Pca2_1 Hf₀.₅Zr₀.₅O₂ (001) slab in vacuum (6 cation layers), polar c axis, alternating Hf and Zr planes, 1 HCl adsorbed on each surface per 26 Å² cell, surfaces labeled by the as-cut polarization by r²SCAN+rVV10 (remark: not checked against measurements; the film left that phase as it relaxed, and what it became depends on the search) → average bond length in cation layer 1 from the positive polar surface 2.126 Å, average bond length in cation layer 2 from the positive polar surface 2.118 Å, average bond length in cation layer 3 from the positive polar surface 2.120 Å, average bond length in cation layer 4 from the positive polar surface 2.120 Å, average bond length in cation layer 5 from the positive polar surface 2.118 Å, average bond length in cation layer 6 from the positive polar surface 2.126 Å